Calculated properties

Task: estimate the RPBE result for a Co dopant on a Ru site (Co_Ru) in ruthenium monosilicide [Pm-3m] (remark: not checked against measurements; it's magnetic in only some functionals).
Answer: ΔEf relative to the most stable Co site (Ru-rich limit set by E_f = 0 for a native defect) 0.00 eV, ΔEf relative to the most stable Co site (Si-rich limit set by E_f = 0 for a native defect) 0.00 eV and defect formation energy relative to the lowest-energy Co site, with chemical potentials halfway between their extremes 0.00 eV

Q: What does transition-state theory on HSE06-D3(BJ)//r2SCAN+rVV10 give for the reaction PH3(g) → PH2* + H* (dissociative adsorption; PH2 goes to the Si atom and H to the Ge atom) at the two atoms of one dimer (bare Si and bare Ge) on bare Si0.75Ge0.25(001)-2×1 surface, epitaxially strained to silicon (−1.0%) (periodic surface cell, 2.36 nm²) (remark: r2SCAN+rVV10 missed its lab check on barriers; one random arrangement of the alloy)?
A: The log₁₀ of the rate of crossing the barrier from the gas, per free site, in s⁻¹, at p = 1 Torr and T = 600 °C is 4.4, the log₁₀ of the rate of crossing the barrier from the gas, per free site, in s⁻¹, at p = 1 Torr and T = 800 °C is 4.1, the log₁₀ of the rate of crossing the barrier from the gas, per free site, in s⁻¹, at p = 1 Torr and T = 1000 °C is 3.9, the log10 k (s⁻¹) for barrier crossing from the adsorbed state, 400 °C is 5.6, the log10 k (s⁻¹) for barrier crossing from the adsorbed state, 600 °C is 7.2 and the log10 k (s⁻¹) for barrier crossing from the adsorbed state, 800 °C is 8.2.

Task: estimate the PBE0-D3(BJ)//ωB97X-D3(BJ) result for the gas-phase dissociative electron attachment e⁻ + GeMe3(SiMe3) → GeMe2(SiMe3)⁻ + CH3 (remark: not checked against measurements).
Answer: minimum energy thermochemically required for the reaction at 0 K 1.94 eV

Q: What does HSE06 on r2SCAN geometries give for an H atom (neighbours Ga at 1.65 Å (which has 4 O), Zn at 1.70 Å (4 O); nearest O at 2.36 and 2.51 Å) at interstitial H (charge -1; as H on metal; nearest metals Ga at 1.7 Å, Zn at 1.7 Å, Zn at 2.8 Å, Ga at 3.1 Å and Zn at 3.2 Å) in InGaZnO4 with an amorphous structure (remark: such values missed their lab check, which had only other elements; a learned potential made the glass; usually not the lowest form at this charge)?
A: The C_Q(²H) is 0.076 MHz and the quadrupole asymmetry parameter η is 0.28.

Task: estimate the G0W0@r2SCAN + r2SCAN relaxation energies result for Y on C's site in 3C-SiC [F-43m] (remark: an unsure finite-size correction; less sure for a partly filled d or f shell; not converged with the cell's size; not checked against measurements).
Answer: transition level ε(+3/+4) measured from the VBM 0.26 eV and transition level ε(+2/+3) measured from the VBM 1.13 eV

Q: What does CCSD(T)//ωB97X-D3(BJ) give for the gas-phase dissociative electron attachment e⁻ + AlMe3(OH2) → AlMe2(OH2) + CH3⁻ (remark: not checked against measurements)?
A: The minimum energy thermochemically required for the reaction at 0 K is 3.62 eV.

Task: estimate the RPBE//rev-vdW-DF2 result for SiH2Cl2 adsorbed on Ni/Si-terminated NiSi(111) precovered with 0.6 iPr-dad per nm² (1.54 nm² cell, iPr-dad: 1,4-diisopropyl-1,4-diazabutadiene) (remark: the same calculation in rev-vdW-DF2 missed its lab check on clean surfaces).
Answer: adsorption energy ΔE_ads (exothermic negative) 0.12 eV

Task: estimate the r2SCAN with semicore states result for an O atom (bonded to 2 In and 2 Zn at 2.05 to 2.26 Å) in amorphous oxide of In and Zn in the atomic ratio 1:5 (non-defective cell, melt-quench realization 2) (remark: such values missed their lab check; a learned potential made the glass).
Answer: ¹⁷O QCC (C_Q) 2.95 MHz

Task: estimate the ωB97X-D3(BJ) result for gaseous InH2Br⁻ (doublet, anion of: bromodihydridoindium).
Answer: In–H distance (center to ligand) 1.778 Å, In–Br distance 2.637 Å, Br–In–H interatomic angle 104 deg and ∠H–In–H 114 deg

Task: estimate the r2SCAN+rVV10 result for lanthanum-doped ZrO2 in the polar Pca2_1 phase, La on 6.25% of cation sites with compensating V_O on 1.56% of O sites (fully relaxed Zr30La2O63 supercell, one special quasi-random structure).
Answer: cell volume per cation 34.57 Å3 and mean polar displacement of the anions from their fluorite sites 0.275 Å

Q: What does ωB97M-V/SMD//B3LYP-D4 give for the first transition state in the aqueous cleavage of the Si-N bond of Si(NHSiH3)(OSiH3)(OH)-NHSiH3 (a cluster model of silicon oxynitride) by acid hydrolysis with H3O⁺ (3 further explicit waters, etchant at 1 mol/L, associative path; at this point: Si-O forms)?
A: The Si-N Wiberg bond order (bond to the leaving group) is 0.49, the intrinsic atomic orbital partial charge on the central silicon atom is 1.84 e, the IAO charge on the leaving N is -0.94 e and the bond order (Wiberg) of the nascent Si–O bond is 0.17.

Task: estimate the PBE0-D3(BJ)//ωB97X-D3(BJ) result for gaseous AuS⁺ (triplet, cation of: gold monosulfide) (remark: the singlet is spin-contaminated, so the true gap is probably about twice this).
Answer: S–T gap E_singlet − E_triplet (without ZPVE) 0.35 eV